Calculated properties

bare (110) face of In0.5Ga0.5As, surface As atom (bonded to Ga and In, and to N of the adsorbate; 1.2 Å above the adsorbate-free surface's top heavy atom) beside reacted NF3 (split into F2N (on As) and F (on Ga and In)), coverage 0.69 per nm² by HSE06 ΔSCF on r2SCAN+rVV10 geometries (remark: its lab check passed, but had no case like this; the alloy is an ordered stand-in; other products may be lower) => core-level As 3d5/2 binding-energy shift (relative to the substrate's own line) 0.62 eV
HCOOH* dissociation to COOH* and H* on the Ru(0001) surface at a Cp precoverage of 1.3 nm⁻², 1.59 nm² cell by optB88-vdW//rev-vdW-DF2 (remark: the same calculation in rev-vdW-DF2 missed its lab check on clean surfaces' barriers) => activation barrier from the adsorbed reactant 0.37 eV, reverse activation barrier from the separately adsorbed products 1.13 eV